Computed values

Cs$_{2}$AgGdCl$_{6}$ (cesium silver gadolinium chloride) in Fm$\bar{3}$m by r²SCAN+rVV10 -> volume 30.4 Å³ per atom